We ran DFT-HSE06 on the Y$_\text{Zr}$–H$_\text{i}$ complex in HfZrO$_4$ in Pc, No. 7 (polar orthorhombic phase, Hf and Zr in alternate (001) planes, charge +1, spin 1/2, about C1 symmetry, nucleus: Zr with 7 O at 2.07 to 2.20 Å and 1 H at 2.43 Å, 3.2 Å from the atom with the most spin) (remark: a lower, rearranged state exists; the isotropic part lacks core polarization) and found that its axial ⁹¹Zr hyperfine coupling b (A∥ = a + 2b) is -0.18 MHz. We ran PBEsol on HSE06 geometries on the As$_\text{Si}$–Zr$_\text{Si}$ complex in alpha-quartz SiO$_2$ (charge 0, spin 1/2, about C1 symmetry, nucleus: Zr with 5 O at 1.92 to 2.84 Å, part of the defect, 3.25 Å from the atom with the most spin) (remark: this charge is never the stable one; the isotropic part lacks core polarization) and found that its axial ⁹¹Zr hyperfine coupling b (A∥ = a + 2b) is -0.28 MHz. We ran PBEsol on HSE06 geometries on the Nb$_\text{Zr}$ defect in m-ZrO$_2$ (charge 0, spin 1/2, about C1 symmetry, nucleus: Zr with 7 O at 2.05 to 2.28 Å, 3.43 Å from the atom with the most spin) (remark: hardly checked against measurements for such a metal; the isotropic part lacks core polarization) and found that its axial ⁹¹Zr hyperfine coupling b (A∥ = a + 2b) is -0.69 MHz.